Computed values

crystal & symmetry & case & method & remark & result \\
\hline
NbP & I4$_1$md, No. 109 & freestanding 0.66-nm-thick (112)-oriented thin film, 6 atomic planes, asymmetric terminations, Nb-terminated upper surface with an ordered array of 3.4 H adatoms per nm², 300 K, current parallel to [1$\bar{1}$0] & PBEsol + non-self-consistent spin-orbit coupling on rescaled r²SCAN geometries & not checked against measurements & ballistic Landauer conductance per width 2.65 G₀/nm; ballistic conductance normalised to cross-sectional area 0.316 ×10¹⁵ S/m²; ballistic G/A as a fraction of the bulk value 4.89; conductivity relative to bulk at the same constant relaxation time 2.12 \\
anatase TiO2 & I41/amd & Mg on Ti's site next to interstitial H, charge 0, spin 1/2, about Cs symmetry, nucleus: Ti with 6 O at 1.84 to 2.06 Å, 2.06 Å from the atom with the most spin, the higher in isotropic coupling's size of 2 such & PBEsol on HSE06 geometries & this charge is never the stable one & A$_{iso}$(⁴⁷Ti) 2.68 MHz; axial component of the ⁴⁷Ti hyperfine tensor, (A∥ − a$_{iso}$)/2 -0.14 MHz; nuclear quadrupole coupling constant C$_Q$ of ⁴⁷Ti 13.2 MHz; N↑ − N↓ in the atom's Voronoi cell -0.023 electrons \\
amorphous HfO$_2$/monolayer WS$_2$ stack & - & Hf atom (bonded to 6 O at 1.96 to 2.30 Å; 1.9 Å from the defect's centre; 2.2 Å into the amorphous HfO2 from the interface) at an O vacancy (charge +2; 1.1 Å into the amorphous HfO2 from the interface) in a stack & HSE06 ΔSCF on HSE06+D3(BJ) geometries & atoms' shifts narrowly missed their lab check; one small model of the interface; atoms move off their sites; the defect has rebonded away from its first site; the frozen core made Hf's shifts 21% too large in test molecules & ΔBE(Hf 4f) vs. the interior mean of defect-free amorphous HfO$_2$ 0.76 eV \\
α-cristobalite SiO$_2$(101) slab bearing 4.9 single silanols (≡Si-OH) per square nanometer of surface & - & band of the antisymmetric Si-O stretch of O bonded to C and Si (mixed with the skeletal bend at Si bonded to C and three O; 2 modes per cell) at the reacting site after the step O-H* + Si(nPr)(OMe)3 → O-Si(nPr)(OMe)2* + MeOH, computational cell 1.6 nm² in area & r²SCAN+rVV10 & such values missed their lab check in r2SCAN+rVV10; the product may have lower forms & mean harmonic wavenumber weighted by IR intensity 816 1/cm \\
unsupported (111) thin film of fluorite-structured CeO$_2$ (Fm-3m) with 5 cation layers & - & surface loading of 3 HF for every 51 Å² of each face & r²SCAN+rVV10 & the same calculation in HSE06 missed its lab check; sensitive to the arrangement of H; the k-mesh can miss a band edge & IP (bulk VBM, average of both sides) 7.95 eV \\
O interstitial near the amorphous HfO$_2$/amorphous Al$_2$O$_3$ interface & - & 1.7 Å from interface 1 in a-Al$_2$O$_3$, coordinated by 2 Al and 1 Hf in the +2 charge state and by 3 Al in the -2 charge state & HISS & one site in one model; includes a wider rearrangement of the stack; its depth differs with its charge; the same calculation in HSE06 missed its lab check & effective correlation energy U_eff at charge state -1 -0.98 eV \\
PH3 adsorbed on AlN(10-10), with one NH2 on each top Al and one H on each top N & - & coverage 1.08 per nm², intact & r²SCAN+rVV10 & - & surface deformation energy 0.00 eV; adsorbate preparation energy 0.00 eV; adsorbate-surface interaction energy E$_{int}$ at the adsorbed geometry -0.25 eV; nonlocal correlation contribution to the adsorption energy (dispersion) -0.14 eV; change in zero-point energy upon adsorption 0.04 eV; highest harmonic vibrational frequency of the adsorbate 2399 1/cm \\
N on Si's site with added H near the interface of SiO2 on Si0.75Ge0.25(001) strained to Si & - & at a depth of 2.4 Å in the Si$_{0.75}$Ge$_{0.25}$ from interface 1 & HSE & one site in one model; shallow levels aren't counted; includes a wider rearrangement of the stack & stable charge state at the VBM of Si$_{0.75}$Ge$_{0.25}$ 0.00 e; thermodynamically stable charge state at E$_F$ = E$_{CBM}$ in Si$_{0.75}$Ge$_{0.25}$ -1 e \\
interstitial H in amorphous In-Si-Zn oxide (In:Si:Zn = 3:1:2) & - & - & HISS & a learned potential made the glass; not checked against measurements; some of its traps are shallow in r2SCAN, and may ionise in a larger cell & SD of the (+1/-1) CTL over sites 0.29 eV; spread (1σ) of the +1/-1 defect transition level over sites, once any downhill hop has occurred in each charge state 0.29 eV \\
aqueous-phase Si-O bond-breaking reaction between the H$_2$PO$_4$⁻ anion and Si(OH)$_2$F-OH & - & extra explicit waters: 3, etchant: 1 M, mechanism: associative & B3LYP-D4/C-PCM & this method missed its lab check & Gibbs energy change at 25 °C on going from the structure at the foot of the ωB97M-V barrier to the one at its top 43.8 kJ mol⁻¹ \\
wurtzite GaN & P63mc & Be on Ga's site next to Mn on Ga's site, in its lowest form at each charge & DD-r²SCAN & not checked against measurements & V$_{rel}$ (q = 0) -7.1 Å3; slope of the defect formation energy versus biaxial strain in the (001) plane (tensile positive) for charge state 0 123 meV/%; strain derivative of the defect formation energy for uniaxial stress along [100] (tensile strain positive), charge state 0, minimum over defect orientations -4 meV/%; strain sensitivity of the defect formation energy under [100] uniaxial tensile stress, signed maximum over orientations (q = 0) 64 meV/% \\
Au on Si's site near the interface of pseudomorphic Si0.75Ge0.25 on Si(001) & - & 2.0 Å from interface 1 into the Si, bonded to 4 Si atoms & TASK & one site in one model & Fermi level position above the Si$_{0.75}$Ge$_{0.25}$ VBM where the stable charge state changes between 0 and -1 0.23 eV \\
substitutional fluorine impurity (F_O) in amorphous InGaZnO$_4$ & - & at an O site with original bond lengths of 1.84 and 1.88 Å (Ga–O) and 2.03 Å (Zn–O) & r²SCAN & a learned potential made the glass; not checked against measurements; one site in one model; one of its charges may have a lower form; includes a lasting rearrangement of the glass; in a larger cell the conduction band may take its electrons & E$_{CBM}$ - E(+/-) -1.34 eV \\
amorphous indium gallium zinc oxide with an atomic ratio of In:Ga:Zn = 1:3:6 & - & O atom (bonded to 1 Ga and 2 Zn; to 1 Ga and 3 Zn without the defect; 2.61 Å from the defect) at an O vacancy holding one H (charge +1; as H on metal; the missing O was bonded to 1 Ga and 3 Zn; nearest metals Zn at 1.8 Å, Zn at 1.8 Å, Zn at 2.7 Å, Zn at 2.9 Å and Ga at 2.9 Å) & HSE06 on r²SCAN geometries & such values missed their lab check; a learned potential made the glass; includes a lasting rearrangement of the glass & nuclear quadrupole coupling constant C_Q of ¹⁷O 4.84 MHz \\
reaction Ru(Me-amd)2(CO)2* → Ru(CH3NC(CH3)NCH2)(Me-amd)(CO)2* + H* on Ru(0001) precovered with 13.2 Al per nm² & - & 1.59 nm² cell, Me-amd: N,N'-dimethylacetamidinate & harmonic transition-state theory on RPBE//rev-vdW-DF2 & the barrier may be too high, as the path starts above the reactants' lowest state; the surface itself rearranges; the layer rearranges into a higher form than its reference, and a lower one may exist; the search may have missed a lower arrangement of the layer; may be too fast, as any rise to the separated fragments isn't counted & base-10 logarithm of the reactive sticking coefficient at 300 °C -32.8 \\
1T-HfS$_2$ & - & copper-on-hafnium substitution & HSE & a further charge may be stable; this method missed its lab check & highest stable charge state 1 e \\